Calculated properties

formula & symmetry & system & functional & net spin moment of the cell [μB] & largest spin moment on one atom [μB] \\
\hline
paraelectric SbSI & Pnma, orthorhombic & Te_I, 1 in 8 & rev-vdW-DF2 & 0.998 & 0.335 \\